molybdenum sulfide MoS₂, atomically thin sheet, -1.2% biaxial strain in its plane | DFT (PBE) | ionisation energy 5.93 eV